First-principles data

Within HSE, O-site N near the a-Al₂O₃/a-InGa₃Zn₂O₈ interface (site in the amorphous InGa₃Zn₂O₈ film, 1.1 Å off interface 1, bonds to 2 gallium and 1 indium) (remark: one site in one model; includes a wider rearrangement of the stack; not converged with the cell's size; an unsure charge correction; its depth differs with its charge; this method missed its lab check; includes rebonding) is found to have an optical (vertical) transition level ε_opt(+5→+4) with respect to the valence band maximum of amorphous InGa₃Zn₂O₈ of 3.22 eV, an E_relax after vertical transition (+5 → +4) of 1.87 eV and a mass-weighted distortion ΔQ (+5/+4) of 6.7 amu^½ Å.
Within RPBE//r2SCAN+rVV10, the Rh(100) surface carrying 7.0 adsorbed bromine atoms per nm², with no termination before adsorption (1.15 nm² supercell) (remark: its electronic state is in doubt; r2SCAN+rVV10 missed its lab check on level shifts; r2SCAN+rVV10's magnetism here may be an artefact) is found to have a work function (WF) of 4.18 eV and a work-function difference, modified minus unmodified surface of -0.74 eV.